Calculated properties

A chemically disordered alloy of Cu2ZnSn0.375Ge0.625S4 [Pmn2_1] was studied in HSE06 hybrid DFT, where its energy of the lowest conduction band near the k-point (0, 0, 0.34) above the valence-band top equals 1.94 eV.
Within HSE06 hybrid DFT, a chemically disordered alloy of Ta0.5V1.5O5 [C2/c] is found to have an E_c(k) − E_VBM at zone-boundary k = (1, 0, 0) of 3.06 eV, an energy of the lowest conduction band near the k-point (0.17, 0.44, −0.08) above the valence-band top of 3.27 eV, an energy of the lowest conduction band near the k-point (0, 0.56, 0) above the valence-band top of 3.27 eV and an E_c(k) − E_VBM at zone-boundary k = (0.5, 0.5, 0) of 3.27 eV.
Within HSE06 hybrid DFT, a random alloy of ZnSn0.375Ge0.625P2 [I-42d] is found to have an E_c(k) − E_VBM at zone-boundary k = (0.5, 0.5, 0) of 1.91 eV and an energy of the lowest conduction band near the k-point (0, 0, 0.66) above the valence-band top of 2.09 eV.
Within HSE06 hybrid DFT, a chemically disordered alloy of Mg0.9Zn0.1WO4 [P2/c] is found to have an energy of the lowest conduction band near the k-point (0.26, 0.36, −0.25) above the valence-band top of 5.03 eV, a bandgap to the zone-center conduction band edge of 5.06 eV, an energy of the lowest conduction band near the k-point (0.4, 0.29, 0.11) above the valence-band top of 5.08 eV, an energy of the lowest conduction band near the k-point (0.24, 0.5, 0.39) above the valence-band top of 5.14 eV and an energy of the lowest conduction band near the k-point (0.01, 0.17, 0.28) above the valence-band top of 5.29 eV.
Within HSE06 hybrid DFT, a chemically disordered alloy of Sc0.1In0.9NbO4 [P2/c] is found to have an energy of the lowest conduction band near the k-point (0.44, 0, 0.47) above the valence-band top of 5.30 eV.
A chemically disordered alloy of Mo0.381Cr0.619Si2 [P6_222] was studied in HSE06 hybrid DFT, where its energy separation between the VBM and the lowest conduction band at the K point equals 1.50 eV.
Within HSE06 hybrid DFT, a chemically disordered alloy of Zn0.625Mg0.375GeAs2 [I-42d] is found to have an E_c(k) − E_VBM at zone-boundary k = (0.5, 0.5, 0) of 1.48 eV.
Within HSE06 hybrid DFT, a chemically disordered alloy of ScNb0.5Ta0.5O4 [P2/c] is found to have an energy of the lowest conduction band near the k-point (0.33, 0, 0.37) above the valence-band top of 5.44 eV, an energy of the lowest conduction band near the k-point (0.44, 0, 0.47) above the valence-band top of 5.46 eV, an energy of the lowest conduction band near the k-point (0, 0.5, 0.33) above the valence-band top of 5.50 eV, an energy of the lowest conduction band near the k-point (0.49, 0.5, 0.25) above the valence-band top of 5.50 eV, an energy of the lowest conduction band near the k-point (0.07, 0, −0.35) above the valence-band top of 5.60 eV and an energy of the lowest conduction band near the k-point (0.37, 0, 0.05) above the valence-band top of 5.60 eV.